Crystal, Space group, System, Method, Remark, m_e* [m_0], experiment
triclinic C4H5BrAtN3, P-1, -, r2SCAN+D3(BJ), doubtful, 4.80, -
cubic Ba3WO6, Fm-3m, -, PBEsol, -, 0.63, -
tetragonal CaC4O4, I4_1/amd, under uniaxial strain of +0.8% in the [100] direction, PBEsol, -, 2.19, -
orthorhombic SnO, Cmce, -, LDA, -, 0.29, -
orthorhombic Fr3KBr4, Cmmm, -, v2-sregTM, -, 0.37, -
rhombohedral MgBe4SSe4, R3m, "(10-10)-plane biaxial strain: +3%, cell clamped out of plane", EV93, -, 0.44, -
monoclinic Ca3La3As2PS3, Cm, at the lattice parameters of Ca3Y3As2PS3, r2SCAN+D3(BJ), doubtful, 0.29, -
C7H10O5, P1, -, r2SCAN, doubtful, 4.85, -
tetragonal MgGeAs2, I-42d, "(100)-plane biaxial strain: +2.4%, cell clamped out of plane", r2SCAN, -, 0.09, -
tetragonal SrPbW2O8, I-4, -, r2SCAN, -, 1.46, -
trigonal AlGaN2, P3m1, "uniaxial strain ∥ [11-20]: +2.4%, transverse dimensions constant", PBEsol, -, 0.22, -
rhombohedral MgScInSiO6, R3, -, r2SCAN, -, 0.44, -
trigonal TlAgPtF6, P312, -, r2SCAN, -, 1.53, -
triclinic C4H6Cl10Ge4, P-1, -, HSE06+D3, -, 1.45, -
monoclinic Y2TaNbO8, P2, -, mBJ, -, 3.44, -
triclinic SnTeS4, P-1, "(100)-plane biaxial strain: +1%, cell clamped out of plane", r2SCAN+D3(BJ), -, 0.56, -
monoclinic Ba2BiTaO6, -, under biaxial strain of +3% in the (010) plane, r2SCAN, -, 0.52, -
rhombohedral AcCd2BiO6, R3, under biaxial strain of -3.6% in the (0001) plane, PBEsol, -, 0.26, -
triclinic C8H7BrO2, P-1, -, rVV10, doubtful: the cell isn't fully relaxed, 6.04, -
tetragonal KAlSe2, I-42d, -, r2SCAN, -, 0.28, -
orthorhombic CH3Br, Cmc2_1, -, LDA, -, 0.76, -
BaSnF6, Fm-3m, -0.8% biaxial strain in the (111) plane, r2SCAN, -, 0.73, -
scheelite LuVO4, -, "(001)-plane biaxial strain: +1.6%, cell clamped out of plane", r2SCAN, -, 2.26, -
triclinic CH3F2NOS, P-1, at 0.5 GPa, r2SCAN+D3(BJ)-ATM, -, 1.07, -
tetragonal KCuSe, P4/nmm, -, MS2, -, 0.15, -
orthorhombic Sn3GeSi2, C222, -, r2SCAN, -, 0.12, -
trigonal Li3AcSb2, P-3m1, -, MS0, -, 0.24, -
tetragonal LaAgTiO4, P4/nmm, at 12 GPa, PBEsol, -, 0.89, -
Ne, Fm-3m, at 4 GPa, rVV10, -, 0.71, "Ne (solid, Fm-3m) at ambient pressure: electron mass = 0.5 m_e (from Wannier series of methyl iodide impurity, impurity absorption spectra)"
GeC, P3m1, at 4 GPa, r2SCAN, -, 0.45, -
triclinic C14H18Br2At2N2, P-1, -, r2SCAN+D4, doubtful, 4.61, -
monoclinic C5H8S3, C2/c, -, rVV10, -, 2.47, -